DFT results

r2SCAN predicts that VRh6Ga5 (Cmmm) has a mean Bader basin volume (V) of 9.7 Å³, a mean Bader basin volume (Rh) of 16.5 Å³ and a mean Bader basin volume (Ga) of 11.0 Å³.
r2SCAN predicts that Pd12Pt3Ag (P4/mmm) has a mean Bader basin volume (Pd) of 14.7 Å³, a mean Bader basin volume (Pt) of 16.9 Å³ and a mean Bader basin volume (Ag) of 14.9 Å³.
r2SCAN gives ordered Hf0.75Zr0.25Pt (Pm) a mean Bader basin volume (Hf) of 13.3 Å³, a mean Bader basin volume (Zr) of 13.3 Å³ and a mean Bader basin volume (Pt) of 24.2 Å³.
r2SCAN+U+rVV10 gives Na3Li3CrBr8 (C2/m) a mean Bader basin volume (Na) of 9.2 Å³, a mean Bader basin volume (Li) of 3.9 Å³, a mean Bader basin volume (Cr) of 12.6 Å³ and a mean Bader basin volume (Br) of 38.2 Å³.
r2SCAN gives V2WFe (P4/mmm) a mean Bader basin volume (V) of 10.5 Å³, a mean Bader basin volume (W) of 18.6 Å³ and a mean Bader basin volume (Fe) of 14.8 Å³.
r2SCAN+rVV10 predicts that Rb3DyBi2S6 (C2/m) has a mean Bader basin volume (Rb) of 27.4 Å³, a mean Bader basin volume (Dy) of 16.0 Å³, a mean Bader basin volume (Bi) of 22.2 Å³ and a mean Bader basin volume (S) of 32.0 Å³.
r2SCAN predicts that MgAu3Zn2 (P4/mmm) has a mean Bader basin volume (Mg) of 5.6 Å³, a mean Bader basin volume (Au) of 22.9 Å³ and a mean Bader basin volume (Zn) of 11.5 Å³.
r2SCAN predicts that YZr2N3 (P-3m1) has a mean Bader basin volume (Y) of 12.7 Å³, a mean Bader basin volume (Zr) of 11.6 Å³ and a mean Bader basin volume (N) of 13.6 Å³.
r2SCAN gives BaC8 (Fddd) a mean Bader basin volume (Ba) of 34.0 Å³ and a mean Bader basin volume (C) of 9.6 Å³.
r2SCAN+rVV10 gives KNa5Bi2 (P3m1) a mean Bader basin volume (K) of 25.3 Å³, a mean Bader basin volume (Na) of 12.9 Å³ and a mean Bader basin volume (Bi) of 85.0 Å³.
r2SCAN gives LaRhPdSn2 (P4/nmm) a mean Bader basin volume (La) of 23.0 Å³, a mean Bader basin volume (Rh) of 21.7 Å³, a mean Bader basin volume (Pd) of 23.0 Å³ and a mean Bader basin volume (Sn) of 21.7 Å³.
r2SCAN+rVV10 gives BaZn2As2 (Fddd) a mean Bader basin volume (Ba) of 28.2 Å³, a mean Bader basin volume (Zn) of 15.5 Å³ and a mean Bader basin volume (As) of 30.2 Å³.